- NbScN2 (P-6m2, hexagonal): BLYP (remark: doubtful: it includes the strain energy of another functional's geometry) energy relative to the P63/mmc order 162.6 meV/atom
- Sc2GeTe (P3m1, trigonal), P3m1 configuration, 25% heteroatomic pairs: HSE (remark: doubtful: it includes the strain energy of another functional's geometry) energy relative to the P63/mmc order 157.6 meV/atom